crystal; method; remark; log10 k_des(200 °C) in s⁻¹; log10 k_des(300 °C) in s⁻¹; log10 k_des(400 °C) in s⁻¹
MoO2Br2 adsorbed on Mo(110); detailed balance with unit sticking on rev-vdW-DF2; this method missed its lab check on binding energies; -39.0; -29.1; -22.1